Computed values

Crystal	Symmetry	Method	Remark	Highest-frequency Γ mode without LO–TO splitting [cm-1]
orthorhombic ordered Ba0.5Ca0.5ZrO3	Amm2	rigid-ion Morse (force field)	without LO-TO splitting	911
cubic MnRhNiSi	F-43m	PET-OMat-S (machine-learned potential)	without LO-TO splitting	253